First-principles data

| compound | space group | method | volume [Å³/atom] |
|---|---|---|---|
| LiThNS | No. 166 | PBEsol | 17 |